r2SCAN+rVV10 run on a shorted capacitor of tetragonal (P4mm) BaTiO3 (001) between Ag(001) electrodes, 17 cation planes thick, ending in TiO2, fcc Ag strained to fit the film, abrupt single-domain model, planes counted from the interface that the polarization points away from (remark: not checked against measurements) finished: out-of-plane polar cation-anion offset in cation plane 13 = -0.01 Å, out-of-plane polar cation-anion offset in cation plane 14 = -0.03 Å, out-of-plane polar cation-anion offset in cation plane 15 = -0.09 Å, out-of-plane polar cation-anion offset in cation plane 16 = -0.03 Å, out-of-plane polar cation-anion offset in cation plane 17 = -0.14 Å
r2SCAN+rVV10 run on (001)-oriented SrNbO₃/P4mm-PbZr₀.₅Ti₀.₅O₃/SrNbO₃ heterostructure with SrO-terminated electrodes under short-circuit boundary conditions, 17 cation planes thick, ending in (Zr,Ti)O2, ordered alloy, cubic perovskite SrNbO3 strained to fit the film, abrupt single-domain model, planes counted from the interface that the polarization points away from (remark: not checked against measurements) finished: out-of-plane polar cation-anion offset in cation plane 13 = 0.30 Å, out-of-plane polar cation-anion offset in cation plane 14 = 0.39 Å, out-of-plane polar cation-anion offset in cation plane 15 = 0.24 Å, out-of-plane polar cation-anion offset in cation plane 16 = 0.25 Å, out-of-plane polar cation-anion offset in cation plane 17 = 0.04 Å
r2SCAN+rVV10 run on shorted MIM structure with rhodium-terminated RhAl(001) plates and a (001)-oriented P4mm BaTiO₃ insulator, 17 cation planes thick, ending in BaO, CsCl-type RhAl strained to fit the film, abrupt single-domain model, planes counted from the interface that the polarization points away from (remark: not checked against measurements; the electrode is strained by up to 5.7%) finished: out-of-plane polar cation-anion offset in cation plane 13 = 0.13 Å, out-of-plane polar cation-anion offset in cation plane 14 = 0.14 Å, out-of-plane polar cation-anion offset in cation plane 15 = 0.13 Å, out-of-plane polar cation-anion offset in cation plane 16 = 0.14 Å, out-of-plane polar cation-anion offset in cation plane 17 = 0.13 Å
r2SCAN+rVV10 run on (001)-oriented LaNiO₃/P4mm-BaTiO₃/LaNiO₃ heterostructure with NiO₂-terminated electrodes under short-circuit boundary conditions, 17 cation planes thick, ending in BaO, cubic perovskite LaNiO3 strained to fit the film, abrupt single-domain model, planes counted from the interface that the polarization points away from (remark: not checked against measurements) finished: out-of-plane polar cation-anion offset in cation plane 13 = 0.07 Å, out-of-plane polar cation-anion offset in cation plane 14 = 0.09 Å, out-of-plane polar cation-anion offset in cation plane 15 = 0.07 Å, out-of-plane polar cation-anion offset in cation plane 16 = 0.09 Å, out-of-plane polar cation-anion offset in cation plane 17 = 0.10 Å
r2SCAN+rVV10 run on ferroelectric t-PbTiO₃(001) (P4mm) between (001)-oriented platinum plates with no voltage across them, 17 cation planes thick, ending in TiO2, at -3% biaxial strain, fcc Pt strained to fit the film, abrupt single-domain model, planes counted from the interface that the polarization points away from (remark: not checked against measurements) finished: out-of-plane polar cation-anion offset in cation plane 13 = 0.51 Å, out-of-plane polar cation-anion offset in cation plane 14 = 0.73 Å, out-of-plane polar cation-anion offset in cation plane 15 = 0.50 Å, out-of-plane polar cation-anion offset in cation plane 16 = 0.75 Å, out-of-plane polar cation-anion offset in cation plane 17 = 0.61 Å
r2SCAN+rVV10 run on ferroelectric t-BaTiO₃(001) (P4mm) between (001)-oriented platinum plates with no voltage across them, 17 cation planes thick, ending in TiO2, fcc Pt strained to fit the film, abrupt single-domain model, planes counted from the interface that the polarization points away from (remark: not checked against measurements) finished: out-of-plane polar cation-anion offset in cation plane 13 = 0.10 Å, out-of-plane polar cation-anion offset in cation plane 14 = 0.08 Å, out-of-plane polar cation-anion offset in cation plane 15 = 0.09 Å, out-of-plane polar cation-anion offset in cation plane 16 = 0.06 Å, out-of-plane polar cation-anion offset in cation plane 17 = 0.13 Å
r2SCAN+rVV10 run on shorted MIM structure with nickel-terminated NiAl(001) plates and a (001)-oriented P4mm BaTiO₃ insulator, 16 cation planes thick, ending in TiO2 below and BaO above, CsCl-type NiAl strained to fit the film, abrupt single-domain model, polarized toward the top interface, planes counted from the interface that the polarization points away from (remark: not checked against measurements) finished: out-of-plane polar cation-anion offset in cation plane 13 = 0.14 Å, out-of-plane polar cation-anion offset in cation plane 14 = 0.13 Å, out-of-plane polar cation-anion offset in cation plane 15 = 0.14 Å, out-of-plane polar cation-anion offset in cation plane 16 = 0.12 Å
r2SCAN+rVV10 run on short-circuited TiN(001)/PbTiO₃(001)/TiN(001) heterostructure with PbTiO₃ in the tetragonal P4mm phase, 17 cation planes thick, ending in PbO, rock-salt TiN strained to fit the film, abrupt single-domain model, planes counted from the interface that the polarization points away from (remark: not checked against measurements; the electrode is strained by up to 8.1%) finished: out-of-plane polar cation-anion offset in cation plane 13 = 0.46 Å, out-of-plane polar cation-anion offset in cation plane 14 = 0.33 Å, out-of-plane polar cation-anion offset in cation plane 15 = 0.42 Å, out-of-plane polar cation-anion offset in cation plane 16 = 0.31 Å, out-of-plane polar cation-anion offset in cation plane 17 = 0.29 Å
r2SCAN+rVV10 run on ferroelectric t-PbTiO₃(001) (P4mm) between (001)-oriented silver plates with no voltage across them, 17 cation planes thick, ending in TiO2, fcc Ag strained to fit the film, abrupt single-domain model, planes counted from the interface that the polarization points away from (remark: not checked against measurements; the electrode is strained by up to 5.0%) finished: out-of-plane polar cation-anion offset in cation plane 13 = 0.20 Å, out-of-plane polar cation-anion offset in cation plane 14 = 0.25 Å, out-of-plane polar cation-anion offset in cation plane 15 = 0.12 Å, out-of-plane polar cation-anion offset in cation plane 16 = 0.22 Å, out-of-plane polar cation-anion offset in cation plane 17 = -0.02 Å
r2SCAN+rVV10 run on a shorted capacitor of tetragonal (P4mm) PbTiO3 (001) between Ni-ended NiAl(001) electrodes, 17 cation planes thick, ending in TiO2, CsCl-type NiAl strained to fit the film, abrupt single-domain model, planes counted from the interface that the polarization points away from (remark: not checked against measurements) finished: out-of-plane polar cation-anion offset in cation plane 13 = 0.26 Å, out-of-plane polar cation-anion offset in cation plane 14 = 0.31 Å, out-of-plane polar cation-anion offset in cation plane 15 = 0.22 Å, out-of-plane polar cation-anion offset in cation plane 16 = 0.27 Å, out-of-plane polar cation-anion offset in cation plane 17 = 0.15 Å
r2SCAN+rVV10 run on (001)-oriented SrRuO₃/P4mm-PbTiO₃/SrRuO₃ heterostructure with SrO-terminated electrodes under short-circuit boundary conditions, 25 cation planes thick, ending in TiO2, cubic perovskite SrRuO3 strained to fit the film, abrupt single-domain model, planes counted from the interface that the polarization points away from (remark: not checked against measurements) finished: out-of-plane polar cation-anion offset in cation plane 13 = 0.22 Å, out-of-plane polar cation-anion offset in cation plane 14 = 0.28 Å, out-of-plane polar cation-anion offset in cation plane 15 = 0.22 Å, out-of-plane polar cation-anion offset in cation plane 16 = 0.28 Å, out-of-plane polar cation-anion offset in cation plane 17 = 0.23 Å, out-of-plane polar cation-anion offset in cation plane 18 = 0.28 Å
r2SCAN+rVV10 run on shorted MIM structure with cobalt-terminated CoAl(001) plates and a (001)-oriented P4mm PbTiO₃ insulator, 17 cation planes thick, ending in TiO2, CsCl-type CoAl strained to fit the film, abrupt single-domain model, planes counted from the interface that the polarization points away from (remark: not checked against measurements) finished: out-of-plane polar cation-anion offset in cation plane 13 = 0.27 Å, out-of-plane polar cation-anion offset in cation plane 14 = 0.35 Å, out-of-plane polar cation-anion offset in cation plane 15 = 0.26 Å, out-of-plane polar cation-anion offset in cation plane 16 = 0.32 Å, out-of-plane polar cation-anion offset in cation plane 17 = 0.22 Å
r2SCAN+rVV10 run on short-circuited TiC(001)/BaTiO₃(001)/TiC(001) heterostructure with BaTiO₃ in the tetragonal P4mm phase, 17 cation planes thick, ending in TiO2, rock-salt TiC strained to fit the film, abrupt single-domain model, planes counted from the interface that the polarization points away from (remark: not checked against measurements; the electrode is strained by up to 8.2%) finished: out-of-plane polar cation-anion offset in cation plane 13 = 0.09 Å, out-of-plane polar cation-anion offset in cation plane 14 = 0.07 Å, out-of-plane polar cation-anion offset in cation plane 15 = 0.07 Å, out-of-plane polar cation-anion offset in cation plane 16 = 0.10 Å, out-of-plane polar cation-anion offset in cation plane 17 = -0.01 Å
r2SCAN+rVV10 run on ferroelectric t-BaTiO₃(001) (P4mm) between (001)-oriented iridium plates with no voltage across them, 17 cation planes thick, ending in BaO, fcc Ir strained to fit the film, abrupt single-domain model, planes counted from the interface that the polarization points away from (remark: not checked against measurements) finished: out-of-plane polar cation-anion offset in cation plane 13 = 0.18 Å, out-of-plane polar cation-anion offset in cation plane 14 = 0.17 Å, out-of-plane polar cation-anion offset in cation plane 15 = 0.18 Å, out-of-plane polar cation-anion offset in cation plane 16 = 0.16 Å, out-of-plane polar cation-anion offset in cation plane 17 = 0.21 Å
r2SCAN+rVV10 run on shorted MIM structure with iridium-terminated IrAl(001) plates and a (001)-oriented P4mm BaTiO₃ insulator, 17 cation planes thick, ending in BaO, CsCl-type IrAl strained to fit the film, abrupt single-domain model, planes counted from the interface that the polarization points away from (remark: not checked against measurements; the electrode is strained by up to 6.2%) finished: out-of-plane polar cation-anion offset in cation plane 13 = 0.17 Å, out-of-plane polar cation-anion offset in cation plane 14 = 0.17 Å, out-of-plane polar cation-anion offset in cation plane 15 = 0.18 Å, out-of-plane polar cation-anion offset in cation plane 16 = 0.16 Å, out-of-plane polar cation-anion offset in cation plane 17 = 0.20 Å
r2SCAN+rVV10 run on ferroelectric t-KNbO₃(001) (P4mm) between (001)-oriented aluminum plates with no voltage across them, 16 cation planes thick, ending in NbO2 below and KO above, fcc Al strained to fit the film, abrupt single-domain model, polarized away from the top interface, planes counted from the interface that the polarization points away from (remark: not checked against measurements; an electrode reconstructed) finished: out-of-plane polar cation-anion offset in cation plane 13 = 0.06 Å, out-of-plane polar cation-anion offset in cation plane 14 = 0.04 Å, out-of-plane polar cation-anion offset in cation plane 15 = 0.00 Å, out-of-plane polar cation-anion offset in cation plane 16 = -0.06 Å
r2SCAN+rVV10 run on shorted MIM structure with rhodium-terminated RhAl(001) plates and a (001)-oriented P4mm PbTiO₃ insulator, 17 cation planes thick, ending in PbO, CsCl-type RhAl strained to fit the film, abrupt single-domain model, planes counted from the interface that the polarization points away from (remark: not checked against measurements; the electrode is strained by up to 7.8%) finished: out-of-plane polar cation-anion offset in cation plane 13 = 0.45 Å, out-of-plane polar cation-anion offset in cation plane 14 = 0.33 Å, out-of-plane polar cation-anion offset in cation plane 15 = 0.46 Å, out-of-plane polar cation-anion offset in cation plane 16 = 0.34 Å, out-of-plane polar cation-anion offset in cation plane 17 = 0.44 Å
r2SCAN+rVV10 run on shorted MIM structure with nickel-terminated NiAl(001) plates and a (001)-oriented P4mm KNbO₃ insulator, 17 cation planes thick, ending in NbO2, CsCl-type NiAl strained to fit the film, abrupt single-domain model, planes counted from the interface that the polarization points away from (remark: not checked against measurements) finished: out-of-plane polar cation-anion offset in cation plane 13 = 0.11 Å, out-of-plane polar cation-anion offset in cation plane 14 = 0.05 Å, out-of-plane polar cation-anion offset in cation plane 15 = 0.06 Å, out-of-plane polar cation-anion offset in cation plane 16 = 0.02 Å, out-of-plane polar cation-anion offset in cation plane 17 = 0.03 Å
r2SCAN+rVV10 run on short-circuited TiN(001)/KNbO₃(001)/TiN(001) heterostructure with KNbO₃ in the tetragonal P4mm phase, 17 cation planes thick, ending in KO, rock-salt TiN strained to fit the film, abrupt single-domain model, polarity named as it started, planes counted from the interface that the polarization points away from (remark: not checked against measurements; the electrode is strained by up to 6.0%; the film lost most of its polarization as it relaxed) finished: out-of-plane polar cation-anion offset in cation plane 13 = -0.08 Å, out-of-plane polar cation-anion offset in cation plane 14 = -0.15 Å, out-of-plane polar cation-anion offset in cation plane 15 = -0.13 Å, out-of-plane polar cation-anion offset in cation plane 16 = -0.19 Å, out-of-plane polar cation-anion offset in cation plane 17 = -0.38 Å
r2SCAN+rVV10 run on (001)-oriented SrNbO₃/P4mm-KNbO₃/SrNbO₃ heterostructure with NbO₂-terminated electrodes under short-circuit boundary conditions, 17 cation planes thick, ending in KO, cubic perovskite SrNbO3 strained to fit the film, abrupt single-domain model, polarity named as it started, planes counted from the interface that the polarization points away from (remark: not checked against measurements; the film lost most of its polarization as it relaxed) finished: out-of-plane polar cation-anion offset in cation plane 13 = -0.07 Å, out-of-plane polar cation-anion offset in cation plane 14 = -0.14 Å, out-of-plane polar cation-anion offset in cation plane 15 = -0.11 Å, out-of-plane polar cation-anion offset in cation plane 16 = -0.18 Å, out-of-plane polar cation-anion offset in cation plane 17 = -0.19 Å